Calculated properties

crystal  space group  case  functional  remark  result
ordered Ge0.5Si2.5N4  Pm  +1.5% biaxial strain in the (010) plane  GFN1-xTB (tight binding)  -  elastic strain energy 6.121 meV per atom; mean in-plane stress σ_∥ (positive = tensile) 5.559 GPa
Fe2Co3Pt3  P-4m2  +3% shear strain between [001] and [100]  EAM (force field)  -  elastic strain energy 3.082 meV per atom; shear stress 2.670 GPa
ordered InAs0.75P0.25  P-43m  +1.6% biaxial strain in the (001) plane  GFN1-xTB (tight binding)  -  elastic strain energy 2.048 meV per atom; mean in-plane stress σ_∥ (positive = tensile) 0.778 GPa
SnSi11  P-4m2  +2% biaxial strain in the (001) plane  PET-OMat-S (machine-learned potential)  -  elastic strain energy 7.391 meV per atom; mean in-plane stress σ_∥ (positive = tensile) 2.668 GPa
AlBN2  P-4m2  -1% biaxial strain in the (100) plane  DFT (PBE)  -  elastic strain energy 3.505 meV per atom; mean in-plane stress σ_∥ (positive = tensile) -6.692 GPa
Mn6FeNi7  P4/mmm  -3% biaxial strain in the (001) plane  MEAM (force field)  doubtful: it relaxed to a cell whose proportions differ from the given one's by over 8%  elastic strain energy 4.511 meV per atom; mean in-plane stress σ_∥ (positive = tensile) -0.851 GPa
Mo2SSe3  P3m1  +4.5% shear strain between [1-100] and [11-20]  PET-OMAD-S+D3(BJ) (machine-learned potential)  -  elastic strain energy 8.384 meV per atom; shear stress 3.309 GPa
Cd5ZnO6  P-3m1  +1.5% biaxial strain in the (0001) plane  DFT (PBEsol)  -  elastic strain energy 3.335 meV per atom; mean in-plane stress σ_∥ (positive = tensile) 3.061 GPa